* diffusion of the interstitial O along the (112)[1-10] symmetric tilt grain boundary in θ-CuAl2: PBEsol (remark: not checked against measurements) segregation energy from the same defect in bulk CuAl2 (negative if bound) -0.15 eV